Calculated properties

[HSE06] baddeleyite-type hafnium(IV) oxide, Co interstitial (Co_i), total magnetization (μB): 2 for q = +3, 1 for q = +2 (remark: such energies were too low in their lab check): vertical emission energy if radiative (electron capture at charge +3) = 3.80 eV, vertical photoionization energy (electron release from charge +2) = 5.54 eV